Formula; Case; Functional; Remark; Result
Si(100)-(2×1) slab with one OH at the same end of every dimer in a row and one H at the opposite end; "surface O atom (bonded to Si, and to Si of the adsorbate; level with the adsorbate-free surface's top heavy atom; one of 2 alike) beside the adsorbed product of the step O-H* + O-Si(SiCl3)Cl2* → (O)2Si(SiCl3)Cl* + HCl (earlier: Si2Cl6 binds at O-H and loses Cl as HCl; SiCl3 = trichlorosilyl), coverage 0.85 per nm²"; r2SCAN ΔSCF on r2SCAN+rVV10 geometries; "its lab check passed, but had no case like this; the surface is metastable, as it has a lower form; the product may have lower forms"; BE(O 1s) relative to E_vac of the surface prior to adsorption (single-line experimental calibration) 536.16 eV
pristine Al(111); "O atom (in C6H5CoO; bonded to C) of the adsorbed product of the step CoCp(CO)2 → Co(C5H5)(CO)* + CO*, coverage 0.91 per nm²"; r2SCAN ΔSCF on r2SCAN+rVV10 geometries; "its lab check passed, but had no case like this; the product may have lower forms"; O 1s binding energy (referenced to the Fermi level, calibrated to one measured line) 532.42 eV